Computed values

| formula | space group | system | theory | remark | minimum principal value of the onsite force-constant tensor Φ_ii of the boron atom [eV/Å²] | middle eigenvalue of the on-site force-constant matrix of B [eV/Å²] | on-site IFC of B (stiffest axis) [eV/Å²] |
|---|---|---|---|---|---|---|---|
| 4H-SiC | - | B at an interstitial site (B(i)), 4H polytype, charge state +3 | GGA-PBEsol | from a small supercell, whose images affect the defect strongly | 11.3 | 11.3 | 12.1 |
| MgO | Fm-3m | B on Mg's site, neutral, 1 unpaired electron, B relaxed off the site | r²SCAN | - | 17.2 | 17.2 | 19.0 |
| monoclinic ZrO2 | P21/c | B on Zr's site, charge -1, B relaxed off the site, like an interstitial beside a vacancy | r²SCAN | - | 16.6 | 38.7 | 52.4 |
| cubic diamond (C) | - | B at an interstitial site (B(i)), charge state +1 | HSE | from a small supercell, whose images affect the defect strongly | 9.8 | 53.1 | 78.7 |
| wurtzite AlN | P63mc | interstitial B, charge +1 | GGA-PBEsol | - | 5.2 | 5.2 | 72.5 |